crystal	space group	system	theory	remark	result
Ag3NiBa2Si2	P3m1, No. 156	on the lattice of Ba2NiCu3Si2	MACE-MPA-0 (machine-learned potential)	-	elastic constant C44 21.23 GPa; Poisson's ratio (Hill average) 0.364; longitudinal speed of sound in a polycrystal 4.180 km/s; transverse speed of sound in a polycrystal 1.931 km/s; elastic Debye temperature 232.1 K
C8H4Cr2Se8P2	Cmce, No. 64	-	rVV10	-	mean electron mass 2.04 electron masses
BiInZr4	Cmmm, No. 65	+2% biaxial strain in the (100) plane	r²SCAN	-	lattice constant a 5.226 Å; lattice constant b 10.05 Å; lattice constant c 5.398 Å; density 8.068 g/cm³; mean distance to the nearest neighbour 3.089 Å; shortest distance from Zr to its first shell of neighbours 3.084 Å
NiO2	Fm-3m	-	rev-vdW-DF2	-	volume 8.6 Å³ per atom
C5H4I2OS2	C2/c, No. 15	-	rVV10	-	lowest optical phonon at the zone centre (negative if imaginary) 36.89 cm⁻¹
Pd2Nb2GeSi	Pmc21, No. 26	-	AM05	doubtful: it includes the strain energy of another functional's geometry	energy of formation -0.68 eV per atom
AgCsO2	Cmcm, No. 63	-	G0W0+BSE	-	binding energy of the lowest direct exciton 2.015 eV; energy of the lowest bright exciton 3.506 eV
cobalt cyanamide (CoCN2)	P63/mmc, No. 194	-	r²SCAN	-	bulk modulus 178 GPa